Computed values

ionizing electron–AlCl(OH)<sub>2</sub> collision producing AlCl(OH) + OH⁺ + 2e in the gas phase by ωB97M-V//ωB97X-D3(BJ) (remark: not checked against measurements) -> thermochemical threshold energy at 0 K 18.48 eV
vitreous Si<sub>3</sub>N<sub>4</sub>, reaction Si-N + H2S → Si-SH + H-N of one molecule with one Si-N bond, single typical site: bond length 1.81 Å, Si under attack with 4 N neighbors, departing N with 3 Si neighbors and angles to the bond of 114° and 125° by r2SCAN on r2SCAN+rVV10 geometries (remark: barely checked against measurements; a learned potential made the glass; other bonds change too; probably about 0.2 eV too low, to judge by coupled cluster on molecules; the highest of 2 saddles; a higher saddle may lie on the way) -> transition-state energy (relative to the free gas and the empty glass) 5.33 eV
CH<sub>3</sub>NH* decomposition to CH<sub>3</sub>* + NH* on an Si-terminated PtSi(011) slab with axes labelled so that b < a < c by harmonic transition-state theory on r2SCAN+rVV10//rev-vdW-DF2 (remark: the same calculation in rev-vdW-DF2 missed its lab check on barriers; the surface itself rearranges) -> log10 of the backward rate constant in s⁻¹ (300 °C, per site at unit coverages) -13.3
GaN(0001) with three NH<sub>2</sub> and one NH<sub>3</sub> per four surface Ga atoms (one adsorbate on each), band of the Ga-N stretch of NH3 bonded to Ga (3 modes per cell), cell area 1.0 nm² by r2SCAN+rVV10 (remark: the slab has an unscreened polarization field) -> harmonic wavenumber (intensity-weighted mean) 475 cm-1, harmonic wavenumber with D in place of H 442 cm-1
the reaction MoNCl3* + H* → MoNCl2* + HCl* on Mo/N-terminated β-Mo2N(001) by harmonic transition-state theory on optB88-vdW//rev-vdW-DF2 (remark: the same calculation in rev-vdW-DF2 missed its lab check on barriers; the program warned about an electronic state; only an estimate, as no saddle converged) -> log10 of the forward rate constant in s⁻¹ (200 °C, per site at unit coverages) -10.5, log10 of the forward rate constant in s⁻¹ (300 °C, per site at unit coverages) -6.2, log10 of the forward rate constant in s⁻¹ (400 °C, per site at unit coverages) -3.3, log10 of the backward rate constant in s⁻¹ (300 °C, per site at unit coverages) 10.9
gas-phase reaction ReCp(CO)2(PMe3) → ReCp(CO)(PMe3) + CO by a collision-limit estimate on PBE0-D3(BJ) (remark: not checked against measurements; a ground state's spin is unsure) -> log10 of an upper bound on the high-pressure rate constant in s⁻¹ (200 °C) -17.6, log10 of an upper bound on the high-pressure rate constant in s⁻¹ (300 °C) -11.3, log10 of an upper bound on the high-pressure rate constant in s⁻¹ (400 °C) -6.9
one Mg adatom on free-standing monolayer h-BN with a four-atom hole (one N and its three neighbours) whose 6 rim atoms are replaced by O by RPBE on r2SCAN+rVV10 geometries (remark: the same calculation in r2SCAN+rVV10 missed its lab check; the saddle is unconfirmed) -> energy relative to the free atom (at the transition state for passing through) 1.35 eV, energy relative to an adatom on the pristine sheet (at the transition state for passing through) 1.30 eV
α-Al<sub>2</sub>O<sub>3</sub>, interstitial fluorine (F<sub>i</sub>) diffusion, path: the lowest for long-range travel, charge -1 by GGA-PBEsol (remark: not checked against measurements) -> lowest principal value of the saddle's elastic dipole less the ground state's orientation average (positive if it expands the crystal) -3.6 eV, middle principal value of the saddle's elastic dipole less the ground state's orientation average (positive if it expands the crystal) 3.1 eV, highest principal value of the saddle's elastic dipole less the ground state's orientation average (positive if it expands the crystal) 14.5 eV
Si-Si bond cleavage in SiH<sub>2</sub>(OH)-SiH<sub>2</sub>OH (a cluster model of silicon) by HF<sub>2</sub>⁻ in aqueous solution, associative pathway, 3 additional explicit waters, etchant concentration 1 mol/L by DLPNO-CCSD(T)/CBS//B3LYP-D4 plus ωB97M-V/SMD solvation (remark: this method missed its lab check) -> Gibbs energy barrier at 25 °C (largest rise from the reactants or any minimum reached first) 79.9 kJ/mol, log10 of the Eyring rate per bond in s⁻¹ (25 °C, 1 mol/L of etchant) -1.2
cyclo[C(CH2CH3)(SiH3)CHCHCHCH] adsorbed on Ni/Si-terminated NiSi(010) (axes b < a < c) by optB88-vdW//rev-vdW-DF2 (remark: the same calculation in rev-vdW-DF2 missed its lab check on binding energies) -> harmonic free energy of adsorption at 10 Pa (200 °C) -0.94 eV, harmonic free energy of adsorption at 10 Pa (300 °C) -0.60 eV, harmonic free energy of adsorption at 10 Pa (400 °C) -0.27 eV
amorphous gallium-zinc oxide (1:5 Ga:Zn), Zn atom (bonded to 4 O at 1.91 to 2.06 Å) (the lower in coupling of 2 such), pristine, quenched model 2 by r2SCAN with semicore states (remark: such values missed their lab check; a learned potential made the glass) -> quadrupole coupling C_Q of ⁶⁷Zn -25.9 MHz
InGaZnO<sub>4</sub> quenched into the amorphous state at 270 K ps⁻¹, Zn atom (bonded to 4 O at 1.92 to 2.26 Å), pristine, quenched model 3 by HSE06 on r2SCAN geometries (remark: such values missed their lab check; a learned potential made the glass) -> quadrupole coupling C_Q of ⁶⁷Zn 33.0 MHz
B2 BeCu by r²SCAN (remark: not checked against measurements) -> electron-phonon coupling constant λ 0.326, transport electron-phonon coupling constant λ_tr 0.366, logarithmic average phonon energy ω_log 29.2 meV
hydrogenated amorphous silicon nitride (a-SiN:H, 20 at.% H, Si<sub>44</sub>N<sub>62</sub>H<sub>26</sub> supercell), reaction Si-N + H2 → Si-H + H-N of one molecule with one Si-N bond, single typical site: bond length 1.8 Å, Si under attack with 4 N neighbors, departing N with 3 Si neighbors and angles to the bond of 113° and 140° by r2SCAN+rVV10 (remark: this method missed its lab check on reaction energies; the glass is a bond-switching model) -> free energy of reaction (each gas at 1 bar, 25 °C) 1.88 eV, free energy of reaction (each gas at 1 bar, 400 °C) 2.38 eV, free energy of reaction (each gas at 1 bar, 900 °C) 3.04 eV
m-HfO<sub>2</sub>(-111) chlorinated to 9.2 Cl per nm², reaction Hf(py)* + 4 Cl* → Hf vacancy + HfCl4(py)(g) (py = pyridine) at a top Hf atom (originally bonded to 4 O and 3 Cl), 1.31 nm² surface cell by r2SCAN+rVV10 (remark: not checked against measurements; includes the strain of a crowded layer; may include a rearrangement of the surface) -> desorption energy of the etch product 2.17 eV
a 4-atom Sb cluster on Si(111), with one CH3 on each top Si atom, unreacted with the surface by r2SCAN+rVV10 (remark: this method missed its lab check) -> energy of the heaped or upright form less the flat-lying form -1.69 eV
amorphous mixed oxide of indium, gallium and zinc in the atomic proportions 2:1:1, O atom (neighbours Zn at 1.88 Å (which has 4 O), Zn at 1.89 Å (4 O), In at 2.09 Å (6 O)), undefected host, quenched structure no. 3, broadening width 1 eV, energies corrected to reproduce the experimental peak in ZnO by LAK with a full core hole on r2SCAN geometries (remark: not checked against measurements; a learned potential made the glass) -> peak cross-section of the O K-edge absorption (1st of 2 peaks) 0.82 Mb, peak cross-section of the O K-edge absorption (2nd of 2 peaks) 0.97 Mb
NH<sub>3</sub> on bare TiO<sub>2</sub> anatase (001), undissociated, 0.78 molecules/nm² by r2SCAN+rVV10 (remark: the real surface's reconstruction is left out; a bond of the surface opens) -> shortest bond from adsorbate N to surface Ti 2.12 Å, shortest hydrogen bond (N-H···O, from the adsorbate's H to the acceptor) 1.55 Å, largest change in N-H bond length on adsorption 0.050 Å
amorphous SiO2 with 4.1 OH per nm², MoO2Cl2 adsorbed on a full inhibitor layer of butyltrihydroxysilane (bound by Si(nBu)(OH)3 + H* → SiC4H11O2* + H2O; 2.8 per nm²), less one molecule per cell,, 1.45 nm² cell by HSE06-D3(BJ)//r2SCAN+rVV10 (remark: not checked against measurements; one patch of a glass that a learned potential made; the slab has a lower form) -> molecular adsorption energy (negative if bound) -1.03 eV
CsCl-type RuAl(110) / Cl (3.2 atoms/nm²) / CsCl-type RuAl(110) stack, layers listed bottom to top, close-packed directions aligned by r²SCAN (remark: an idealized interface) -> net Bader charge per area of the Cl -2.2 e/nm²
wurtzite AlN with Mg on 16.7% of the cation sites and Ti on 16.7% of the cation sites, (0001) film at -3% biaxial strain, one quasi-random Al32Mg8Ti8N48 cell, single domain by LDA (remark: not checked against measurements) -> elastic constant C11 360 GPa, elastic constant C12 173 GPa, elastic constant C13 132 GPa, elastic constant C33 336 GPa, elastic constant C44 79 GPa
gas-phase dissociation Al(tBu)⁺ → Al + tBu⁺ by ωB97M-V//ωB97X-D3(BJ) (remark: not checked against measurements) -> dissociation energy at 0 K 2.22 eV
PO* + * → O* + P* on Al-terminated θ-CuAl<sub>2</sub>(001), with * a surface site by rev-vdW-DF2 (remark: the surface itself rearranges) -> O-P distance in the transition state (breaking bond) 2.20 Å, magnitude of the transition state's imaginary frequency (rigid slab) 238 cm-1, net Bader charge on the adsorbate in the transition state -2.66 e, zero-point correction to the forward barrier -0.04 eV
ZB AsGa, phosphorus-for-arsenic substitution (P<sub>As</sub>), defect conc. 1E20/cm³, charge 0 by HSE06 (partly with r2SCAN force constants) + T-matrix and Boltzmann transport (remark: the same calculation in r2SCAN missed its lab check) -> reduction of the lattice thermal conductivity at 300 K 12 %, added thermal resistivity at 300 K 3.1 m K/kW
bare Ru(0001) surface, reaction SiH2(NEt2)2 → SiH(NEt2)2* + H* (SiH2(NEt2)2 = bis(diethylamino)silane) at a full inhibitor layer of aniline (bound by aniline → C6H6N* + ½ H2; 1.9 per nm²), less one molecule per cell,, lateral cell area 1.57 nm², under 10 Pa of gas by transition-state theory on rev-vdW-DF2//r2SCAN+rVV10 (remark: not checked against measurements; from a constrained structure, not a true saddle; with estimated vibrations) -> log10 of the net rate per site in s⁻¹, ignoring competing reactions (150 °C) 4.3, log10 of the net rate per site in s⁻¹, ignoring competing reactions (250 °C) 4.2, log10 of the net rate per site in s⁻¹, ignoring competing reactions (350 °C) 4.2
amorphous mixed oxide of indium, gallium and zinc in the atomic proportions 1:4:1, Ga atom (bonded to 4 O at 1.84 to 1.90 Å), pristine, quenched model 1 by r²SCAN (remark: such values missed their lab check; a learned potential made the glass; the sign means little, as η is near 1) -> quadrupole coupling C_Q of ⁷¹Ga -15.6 MHz, field-gradient asymmetry η 0.90
gas-phase dissociation SnCl4(thf) → SnCl3(thf) + Cl, thf: tetrahydrofuran by ωB97M-V//ωB97X-D3(BJ) (remark: not checked against measurements) -> bond dissociation energy at 0 K 3.47 eV
surface decomposition of AlH<sub>2</sub>(CH<sub>3</sub>)* to AlH(CH<sub>3</sub>)* + H* on the Al termination of Al<sub>3</sub>Ti(110) by harmonic transition-state theory on rev-vdW-DF2 (remark: this method missed its lab check on barriers) -> log10 of the forward rate constant in s⁻¹ (200 °C) 9.8, log10 of the forward rate constant in s⁻¹ (300 °C) 10.5, log10 of the forward rate constant in s⁻¹ (400 °C) 11.0, log10 of the backward rate constant in s⁻¹ (300 °C, per site at unit coverages) 10.5, log10 of the reaction probability per collision from the gas (300 °C) 0.0
free-standing (10-11) film of 8 cation layers cut from hexagonal (P-3m1) La2O3, Miller indices referred to a 3.9 × 3.9 × 6.1 Å cell, clean surface by PBEsol on r2SCAN+rVV10 geometries (remark: not checked against measurements) -> surface energy (mean of both faces) 1.20 J/m2, energy relative to the bulk hexagonal (P-3m1) phase 255.3 meV per cation, magnitude of the difference between its faces' vacuum levels 0.01 eV
Pt3 cluster on Ir(111), putative global minimum, unreacted with the surface by RPBE (remark: the same calculation in r2SCAN+rVV10 missed its lab check) -> binding energy per atom against isolated adatoms (positive if bound) 0.24 eV, energy to detach one atom as an isolated adatom 0.53 eV, energy per atom relative to the bulk metal 0.36 eV, binding energy per atom against free atoms (positive if bound) 4.47 eV
rock-salt ZrN (Fm-3m), Sn on Zr's site by GGA-PBEsol (remark: not checked against measurements) -> change in formation energy at a hydrostatic volume change of -1.5% 72 meV, change in formation energy at a hydrostatic volume change of +1.5% -83 meV, change in formation energy at -2% biaxial strain in the (001) plane 122 meV, change in formation energy at +2% biaxial strain in the (001) plane -212 meV, change in formation energy at -1% strain under uniaxial stress along [100] 30 meV, change in formation energy at +1% strain under uniaxial stress along [100] -39 meV
wurtzite ZnO(0001) hydroxylated with 5.6 bridging OH per nm², after adsorption of 1.8 HF per nm², 1.08 nm² surface cell by r2SCAN+rVV10 (remark: a rebuilt layer, which a real surface needn't reach; from a provisional projection; the polar slab has an unscreened field) -> mean F-Zn ICOHP (added F bonded to 1 Zn) -1.61 eV, mean F-Zn bond order ICOBI (added F bonded to 1 Zn) 0.18